Computed values

amorphous In-Ga oxide (In:Ga = 2:1), In atom (bonded to 6 O; 2.75 Å from the defect) at interstitial H (charge +1; as a hydroxyl; nearest metals In at 2.5 Å, In at 2.7 Å, Ga at 2.7 Å, In at 2.7 Å and In at 2.9 Å) by HSE06 on r²SCAN geometries (remark: such values missed their lab check, which had only other elements; a learned potential made the glass) => ¹¹⁵In quadrupolar coupling constant C_Q 148 MHz
MgO in Fm-3m, Re on Mg's site, charge +3, spin 1, about D4h symmetry, nucleus: O with 6 Mg at 2.03 to 2.13 Å, 4.69 Å from the atom with the most spin, mean of 8 alike by PBEsol on HSE06 geometries => ¹⁷O hyperfine coupling (Axx + Ayy + Azz)/3 -0.24 MHz, anisotropic ¹⁷O hyperfine coupling constant b (A∥ = a + 2b) -0.22 MHz, ¹⁷O quadrupolar coupling constant CQ -0.19 MHz, spin density integrated over the atom's Voronoi cell 0.002 electrons
the aqueous cleavage of the Ga-N bond of Ga(OH)F(H2O)-NHGa(OH)2(H2O) (a cluster model of GaN) by acid hydrolysis with H3O⁺, 3 further explicit waters, etchant at 1 mol/L, hydrolysis by r²SCAN-D4/SMD//B3LYP-D4 (remark: this method missed its lab check; includes the metal's uptake of water; the metal may hold too few waters; forms with a further bridge, which can be much lower, were left out) => ΔG(separated reactants → reactant complex) at 25 °C -30.1 kJ/mol, Gibbs energy of the transition state relative to the separated reactants (Ga-N breaking and H transfer, 25 °C) 43.2 kJ/mol, Gibbs free energy of the product complex relative to the separated reactants at 25 °C -41.7 kJ/mol
HfN in #225, P at a vacancy trap on the N sublattice, nearest neighbors of P: 6 Hf by r2SCAN (remark: rough, from a coarse k-mesh) => V_rel 12.0 Å³
Mo2C in #60, germanium at an interstitial site by r2SCAN (remark: not checked against measurements) => Ge defect formation energy (reference: elemental bulk Ge) 4.90 eV
Al in #225, pair of fluorine atoms substituting for aluminum in off-center positions, 108-site cell, d = 2.28 Å (sites 4.88 Å apart), 2 host neighbours in common, CN(F–Al) = 3 for each F by RPBE on rescaled r²SCAN geometries (remark: the same calculation in r2SCAN missed its lab check on indium's pairs in Cu and Ag; may include binding to the vacancy beside F; the interaction reaches far, so further shells and periodic images may matter) => E_bind (> 0 attractive, < 0 repulsive) 0.294 eV
amorphous In-Ga-Zn-O (In:Ga:Zn = 2:1:3), O atom (bonded to 1 In and 3 Zn; 2.82 Å from the defect) at an O vacancy (charge +2; the missing O was bonded to 1 In and 3 Zn; nearest metals Zn at 1.9 Å, Zn at 2.1 Å, In at 2.5 Å, Zn at 2.6 Å and Zn at 3.1 Å) by LAK on r²SCAN geometries (remark: such values missed their lab check; a learned potential made the glass) => ¹⁷O NMR quadrupolar coupling parameter C_Q -1.60 MHz
elementary step CH3C(O)CHC(CH2)O* + * → CH2C(O)CHC(CH2)O* + H* on Ir(100) by RPBE//rev-vdW-DF2 (remark: not checked against measurements) => reaction energy for separately adsorbed reactants and products -0.36 eV